Simulation summary

Q: What does r²SCAN+rVV10 give for a gain peak (mostly the bend of NH bonded to two Si) in the infrared difference spectrum (after less before, reacting groups only, field normal to the surface, 20 cm-1 line width) of the step N-H* + SiH3(NiPr2) → N-SiH3* + HNiPr2 on (0001)-oriented β-Si3N4 with 6.0 NH2 and 6.0 NH surface species per nm² (1.5 nm² cell) (remark: not checked against measurements; the product may have lower forms)?
A: The infrared intensity gained (per cell, as that of one line of the same height) is 87 km/mol.